Calculated properties

SevenNet-l3i5 (machine-learned potential) predicts that CaHfO2S (P4/mmm, tetragonal) has a lowest optical phonon at the zone centre (negative if imaginary) of -200.3 cm⁻¹.
DFT-PBEsol predicts that Al2AsSb (P-4m2) has a lowest optical phonon at the zone centre (negative if imaginary) of 73.97 cm⁻¹.
DFT (LDA) predicts that L12 Cu3Au (Pm-3m) has a lowest optical phonon at the zone centre (negative if imaginary) of 131.2 cm⁻¹.
DFT (LDA) predicts that ordered Sn0.5Ge0.5Se2 (P-3m1, trigonal) (remark: doubtful: it relaxed to a cell whose proportions differ from the given one's by over 8%) has a lowest optical phonon at the zone centre (negative if imaginary) of 38.55 cm⁻¹.
PET-OMat-S (machine-learned potential) predicts that MnZn5O6 (P3m1) has a lowest optical phonon at the zone centre (negative if imaginary) of 47.29 cm⁻¹.
DFT-r2SCAN predicts that Cd3MgZn2O6 (P31m) (-1% uniaxial strain along [11-20]) has a lowest optical phonon at the zone centre (negative if imaginary) of 70.05 cm⁻¹.
MACE-MPA-0 (machine-learned potential) gives BaCaHfZrO6 (Pmmm, orthorhombic) a lowest optical phonon at the zone centre (negative if imaginary) of -140.8 cm⁻¹.
PET-OMAD-S (machine-learned potential) gives WVSi4 (Cmmm) a lowest optical phonon at the zone centre (negative if imaginary) of 192.4 cm⁻¹.
DFT (LDA) predicts that HfTaGe2 (P4/mmm) has a lowest optical phonon at the zone centre (negative if imaginary) of 50.89 cm⁻¹.
SevenNet-l3i5 (machine-learned potential) gives Rb2ZnCoCl6 (P-3m1, trigonal) a lowest optical phonon at the zone centre (negative if imaginary) of 25.76 cm⁻¹.
RPBE gives S (sulfur) (P3_121, trigonal) (remark: doubtful: it relaxed to a cell whose proportions differ from the given one's by over 8%) a lowest optical phonon at the zone centre (negative if imaginary) of 62.74 cm⁻¹.
vdW-DF-cx predicts that ordered Sn0.75Si0.25O2 (R-3, rhombohedral) has a lowest optical phonon at the zone centre (negative if imaginary) of 76.11 cm⁻¹.
DFT-PBE predicts that B20 cobalt monosilicide (P2_13, cubic) has a lowest optical phonon at the zone centre (negative if imaginary) of 196.3 cm⁻¹.
PBE+D3(BJ) predicts that CuAlSe2 (R-3m) has a lowest optical phonon at the zone centre (negative if imaginary) of 69.49 cm⁻¹, a mean electronic relative permittivity of 7.838 and a long-wavelength refractive index (mean over directions) of 2.800. Experiment gives CuAlSe2 (I-42d) an electronic permittivity of 6.3 (298 K, from refractive index squared). Experiment gives CuAlSe2 (chalcopyrite, I-42d) a refractive index of 2.6.
PET-MAD-S 1.6+D3(BJ) (machine-learned potential) gives Mo2SeTe3 (P3m1) (+2% uniaxial strain along [11-20]) a lowest optical phonon at the zone centre (negative if imaginary) of 19.80 cm⁻¹.
DFT-PBE gives EuGe2-type barium disilicide a lowest optical phonon at the zone centre (negative if imaginary) of 135.9 cm⁻¹.